First-principles data

BGO (Bi4Ge3O12), Bi-site Ti, substitution level 1/8 by OFR2 -> total spin moment ms of the cell 1 Bohr magnetons, largest single-site spin moment (m_max) 0.803 Bohr magnetons
NiSn2F6, Ni-site Pt in a sheet, substitution level 1/4 by DFT (r2SCAN) (remark: doubtful) -> total spin moment ms of the cell 8 Bohr magnetons
CrTlO2Cl2 (#25), Cr-site Co, substitution level 1/4 by r2SCAN+rVV10 -> total spin moment ms of the cell 11 Bohr magnetons, largest single-site spin moment (m_max) 2.510 Bohr magnetons
SnKFI2 (#11), I-site Te (5-fold site), substitution level 1/12 by DFT (LDA) -> total spin moment ms of the cell 0.969 Bohr magnetons, largest single-site spin moment (m_max) 0.390 Bohr magnetons